Computed values

Formula; Space group; Case; Method; Remark; Work function [eV]; expt.
tetragonal ordered Si₁.₅Ge₀.₅C; I4̄m2; (100) face, 9.8 Å thick layer; revPBE+D3(BJ); -; 4.32; -
tetragonal ordered Ti₀.₅Zr₀.₅C; P4/mmm; (110) face, 11.4 Å thick layer; r2SCAN+D3(BJ)-ATM; -; 4.11; -
tungsten disulfide; -; bromine-on-sulfur substitution (Br_S) in a sheet, substitution level 1/24; r2SCAN; doubtful; 4.10; -
orthorhombic thorium digermanide; Cmcm; (001) face, 4.0 Å thick layer; PBEsol; -; 3.77; -
tetragonal Hf₂PtCu; P4/mmm; (110) face, 4.7 Å thick layer; r2SCAN; -; 4.07; -
orthorhombic ordered Ta₀.₅Nb₀.₅N; Imm2; (010) face, 4.3 Å thick layer; LDA; -; 5.07; -
hexagonal ThCd₃; P6₃/mmc; (0001) face, 9.8 Å thick layer; optB86b-vdW; -; 3.72; -
NaCl-type hafnium carbide; -; (110) face, 13.0 Å thick layer; LDA; -; 3.93; HfC (Fm-3m): work function = 3.4 eV
hexagonal lutetium monotelluride; P6₃/mmc; (101̄0) face, 10.4 Å thick layer; PBE; -; 3.41; -
rock-salt SnAs; Fm-3m; (001) surface, 17.2 Å film; PBE; -; 4.29; -
orthorhombic CoNiGeSi; Pmm2; (110) face, 8.9 Å thick layer; PBEsol; -; 4.85; -
Ba3Al2Si2; Immm; (010) surface, 10.2 Å film; r2SCAN; -; 2.81; -
orthorhombic BaCoMnGe₂; Fdd2; (010) face, 10.6 Å thick layer; PBE; doubtful; 3.53; -
hexagonal MoOs; P6̄m2; (112̄0) face, 6.9 Å thick layer; PBE; -; 3.84; -
ε-FeSi-type nickel monosilicide; -; (001) face, 6.7 Å thick layer; LDA; -; 4.77; NiSi (Pnma): work function = 4.84 eV
HfZrTiN3; Imm2; (010) surface, 6.7 Å film; PBEsol; -; 2.48; -
Cr2C; P-3m1; (10-10) surface, 9.7 Å film; PBE; doubtful; 3.30; -
orthorhombic TiGaSb; Fdd2; (100) face, 5.3 Å thick layer; PBE; -; 4.37; -
ordered W₀.₅Mo₀.₅; -; film, in (010) orientation,, approximately 9 Å thick, {110} in cubic notation, with ruthenium replacing the outermost molybdenum; PBE; -; 4.74; -
orthorhombic ordered W₀.₅Mo₀.₅N; Pnnm; (100) face, 4.9 Å thick layer; LDA; -; 5.00; -
monoclinic AgAl; P2/m; (100) face, 8.6 Å thick layer; PBE; -; 4.14; -
Ti2AlAs; Imm2; (100) surface, 6.9 Å film; RPBE; -; 3.23; -
monoclinic MoCrSi₂; P2₁; (001) face, 4.7 Å thick layer; LDA; -; 4.21; -
NaCl-type scandium antimonide; -; (001) face, 14.7 Å thick layer; PBE; -; 4.24; -
orthorhombic CoPd; Pmmn; (100) face, 6.6 Å thick layer; PBEsol; -; 4.56; -
tetragonal CuAl; P4/mmm; (110) face, 6.2 Å thick layer; PBE; -; 4.42; -
tetragonal AgFeAs; P4/nmm; (001) face, 12.2 Å thick layer; PBE; doubtful; 3.52; -
tantalum arsenide; -; film, in (100) orientation,, approx. thickness 9 Å, Ge instead of the outermost As; PBE; -; 4.63; -
monoclinic TaSnS₃Se; Pm; two-dimensional (2D) nanosheet, 2-layer; optB88-vdW; doubtful; 5.74; -
orthorhombic VNbS₄; Cmmm; (100) face, 4.1 Å thick layer; PBE; -; 5.35; -
cobalt; -; film, in (0001) orientation,, approx. thickness 14 Å, Ag instead of the outermost Co; PBE; -; 4.74; -
C3Si; R3m; (11-20) surface, 8.5 Å film; LDA; -; 5.16; -